DFT results

Within hybrid DFT (HSE06), Au₂Ag₂Ga (C2/c, monoclinic) is found to have a formation energy of -0.1 eV per atom.

Within DFT (LDA), TiMoSe₄ (Cm, monoclinic) (remark: doubtful: it includes the strain energy of another functional's geometry) is found to have a formation energy of -0.8 eV per atom.

Within r²SCAN+SOC, Zr₃RhGa₅ (P6̄2m, hexagonal) (remark: doubtful: it includes the strain energy of another functional's geometry) is found to have a formation energy of -0.8 eV per atom.

Within DFT (LDA), HfZrVS₆ (Cm, monoclinic) (remark: doubtful: it includes the strain energy of another functional's geometry) is found to have a formation energy of -1.5 eV per atom.

Within hybrid DFT (HSE06), Sr₆TeS₄Se (C2/m, monoclinic) is found to have a formation energy of -2.2 eV per atom.

RhAu₈ (I4/mmm, tetragonal) was studied in DFT-PBEsol, where its formation energy equals 0.1 eV per atom.

NaCd₂InS₄ (Cm, monoclinic) was studied in vdW-DF-cx, where its formation energy equals -0.8 eV per atom.

An atomically thin sheet of V₂CdBr₆ (C2/m, monoclinic) (1 layer) was studied in rVV10 (remark: not the ground state), where its formation energy equals -1.0 eV per atom.